First-principles data

compound  space group  system  theory  remark  result
antiperovskite Ca3SnO  Pm-3m  +2.25% uniaxial strain along [001]  CHGNet 0.3.0+D3(BJ) (machine-learned potential)  -  strain energy 1.644 meV atom⁻¹; uniaxial normal stress (compression negative) 1.335 GPa
BiSb₃SeTe₅  Cm  (100)-plane biaxial strain: -4.5%  SevenNet-0+D3(BJ) (machine-learned potential)  -  strain energy 21.21 meV atom⁻¹; direction-averaged in-plane stress σ_ip (positive for tension) -2.447 GPa
Ga₃Al₄PAs₆  Cm  (100)-plane biaxial strain: +1%  PET-MAD-S 1.6 (machine-learned potential)  -  strain energy 2.078 meV atom⁻¹; direction-averaged in-plane stress σ_ip (positive for tension) 1.468 GPa
PbF₂ (lead difluoride)  Fm3̄m  (111)-plane biaxial strain: -1.5%  LAK  -  strain energy 3.108 meV atom⁻¹; direction-averaged in-plane stress σ_ip (positive for tension) -1.579 GPa
In6TeS5  -  sheet, +1.5% uniaxial strain along a shortest lattice vector  SevenNet-0 (machine-learned potential)  -  strain energy 0.774 meV atom⁻¹; uniaxial stress as force per unit width (positive for tension) 0.503 N/m
L12 Pd₃Au  -  (110)-plane biaxial strain: -1%  EAM (force field)  -  strain energy 2.152 meV atom⁻¹; direction-averaged in-plane stress σ_ip (positive for tension) -2.260 GPa
BaCaHfTiO₆  I4̄  (001)-plane biaxial strain: -4.5%  DFT-LDA  doubtful  strain energy 54.97 meV atom⁻¹
Ga₅AlP₆  P3m1  +0.5% [11̄00] uniaxial strain  MACE-MPA-0 (machine-learned potential)  -  strain energy 0.179 meV atom⁻¹; uniaxial normal stress (compression negative) 0.548 GPa
rock-salt AlAs  Fm-3m  -3% biaxial strain in the (001) plane  GGA-PBEsol  doubtful  strain energy 24.57 meV atom⁻¹
In₂Si₂O₇ (indium disilicate)  C2/m  (001)-plane biaxial strain: +2%  GGA-PBEsol  -  strain energy 5.765 meV atom⁻¹; direction-averaged in-plane stress σ_ip (positive for tension) 3.932 GPa
S (sulphur)  P3₁21  (0001)-plane biaxial strain: +2.25%  revPBE+D3  -  strain energy 1.668 meV atom⁻¹; direction-averaged in-plane stress σ_ip (positive for tension) 0.432 GPa
cubic strontium titanium oxide  -  +1% [001] uniaxial strain  PET-OMAD-S (machine-learned potential)  -  strain energy 0.987 meV atom⁻¹; uniaxial normal stress (compression negative) 2.670 GPa
LaYAl₂O₆  R32  (101̄0)-plane biaxial strain: -1%  MACE-MPA-0 (machine-learned potential)  doubtful: the cells may differ in a second way, such as a distortion that only some of them made, so their differences needn't come from the stated change  strain energy 2.575 meV atom⁻¹
PdNiSn₂  Pmc2₁  +3% [010] uniaxial strain  PET-OMat-S (machine-learned potential)  -  strain energy 1.967 meV atom⁻¹; uniaxial normal stress (compression negative) 0.926 GPa
NaYAsBr  R3m  (0001)-plane biaxial strain: +1%  PET-OMAD-S (machine-learned potential)  -  strain energy 1.444 meV atom⁻¹; direction-averaged in-plane stress σ_ip (positive for tension) 0.846 GPa
Ba₂FeNbO₆ (BFN)  P4/mmm  +2.4% biaxial (001) strain at constant perpendicular cell length  CHGNet 0.3.0 (machine-learned potential)  -  strain energy 16.24 meV atom⁻¹; direction-averaged in-plane stress σ_ip (positive for tension) 7.503 GPa